DFT results

When hexagonal Co-Rh-Ni compound Co4RhNi [P-6m2, hexagonal] is calculated with r2SCAN+rVV10, the cell volume per atom is 11.2 Å³/atom.